Simulation summary

BaFeC2O6 (space group P-1, no. 2) by r2SCAN+U (remark: has imaginary modes; without LO-TO splitting) => highest zone-center phonon frequency 1436 cm⁻¹
Ti3ZrCa4Si4O20 (space group P-1, no. 2) by DFT-r2SCAN (remark: without LO-TO splitting) => highest zone-center phonon frequency 1004 cm⁻¹